Simulation summary

Calculations on C15 ScAl2 (space group Fd-3m) with DFT-LDA yield a density of states within about 0.4 eV of the Fermi level of 0.554 states/eV per atom.